SiO2 on 3C-SiC(001), O atom (bonded to 2 Si at 1.62 Å with an angle of 139°; 5.5 Å into the amorphous SiO2 from the interface) in a stack; DFT-HSE06 (remark: one small model of the interface); intrinsic-atomic-orbital (IAO) charge of O (ground state): -0.94 e
clean (110) surface of tantalum, Cl atom (in AlCl2; bonded to Al) of the adsorbed product of the step AlCl3 → AlCl2* + Cl*, coverage 0.81 per nm²; r2SCAN+rVV10 (remark: the product may have lower forms); bond length Cl-Al: 2.10 Å; height above the adsorbate-free surface's top heavy atom: 4.2 Å